First-principles data

Calculations on FeMnO2 (space group C2/m) with DFT-LDA (remark: doubtful) yield an electronic DOS in a window of about ±0.4 eV centered on the Fermi energy of 0.791 states/eV per atom.

Calculations on Ta6ZrSiC4 (space group P-6m2) with DFT (PBE) yield an electronic DOS in a window of about ±0.4 eV centered on the Fermi energy of 0.538 states/eV per atom.

With r2SCAN meta-GGA, we obtain for WAl5 (space group P6322) (-0.8% strain applied along the [0001] axis) an electronic DOS in a window of about ±0.4 eV centered on the Fermi energy of 0.168 states/eV per atom, an elastic strain energy of 0.803 meV atom⁻¹ and an applied uniaxial stress (σ > 0 for tension) of -2.320 GPa.

Calculations on Hf3Nb5C2N6 (space group Amm2) (+2% biaxial strain in the (001) plane) with DFT (PBE) yield an electronic DOS in a window of about ±0.4 eV centered on the Fermi energy of 0.373 states/eV per atom and an average in-plane stress (σ_xx + σ_yy)/2 (tensile > 0) of 9.600 GPa.

Calculations on TaNbS5 (space group Imma) with DFT (PBE) yield an electronic DOS in a window of about ±0.4 eV centered on the Fermi energy of 0.413 states/eV per atom.

With DFT (PBEsol), we obtain for ordered Hf0.5Zr0.5TaO4 (space group Pm) an electronic DOS in a window of about ±0.4 eV centered on the Fermi energy of 0.394 states/eV per atom.

With revPBE, we obtain for Ti4NiP (space group P4/mcc) ((100) plane strained biaxially by +0.75%) an electronic DOS in a window of about ±0.4 eV centered on the Fermi energy of 1.025 states/eV per atom.

Calculations on Rh2NiAgAl12 (space group I4/mmm) with DFT-LDA yield an electronic DOS in a window of about ±0.4 eV centered on the Fermi energy of 0.362 states/eV per atom.

Calculations on InGaSe2 (space group P4/ncc) with DFT-LDA yield an electronic DOS in a window of about ±0.4 eV centered on the Fermi energy of 0.146 states/eV per atom.

With DFT (PBEsol), we obtain for LiCo2S2O2 (space group Cm) ((001) plane strained biaxially by +2.4%) (remark: doubtful) an electronic DOS in a window of about ±0.4 eV centered on the Fermi energy of 0.570 states/eV per atom.

With WC, we obtain for Pd5Pb3 (space group Pbam) an electronic DOS in a window of about ±0.4 eV centered on the Fermi energy of 0.484 states/eV per atom.

With r2SCAN meta-GGA, we obtain for TaReS2Te2 (space group Imm2) ((010) plane strained biaxially by +1.5%) an electronic DOS in a window of about ±0.4 eV centered on the Fermi energy of 0.459 states/eV per atom, an elastic strain energy of 3.613 meV atom⁻¹ and an average in-plane stress (σ_xx + σ_yy)/2 (tensile > 0) of 1.616 GPa.

With r2SCAN meta-GGA, we obtain for ZrTa3Si2 (space group Pmc21) an electronic DOS in a window of about ±0.4 eV centered on the Fermi energy of 0.540 states/eV per atom.

With DFT (PBE), we obtain for VAl5 (space group R-3c) ((0001) plane strained biaxially by +2%) an electronic DOS in a window of about ±0.4 eV centered on the Fermi energy of 0.376 states/eV per atom, an elastic strain energy of 7.188 meV atom⁻¹ and an average in-plane stress (σ_xx + σ_yy)/2 (tensile > 0) of 3.526 GPa.

Calculations on PdCrO2 (space group C2/m) (+3% strain applied along the [010] axis) with DFT-LDA (remark: doubtful: the average over energy may be far from the value at the Fermi level itself, and can even change the other way) yield an electronic DOS in a window of about ±0.4 eV centered on the Fermi energy of 0.377 states/eV per atom.

With AM05, we obtain for W2Mn3Si (space group P63/mmc) (no spin) an electronic DOS in a window of about ±0.4 eV centered on the Fermi energy of 1.542 states/eV per atom and a total energy relative to the ferromagnetically initialized calculation of 61.17 meV per Mn atom.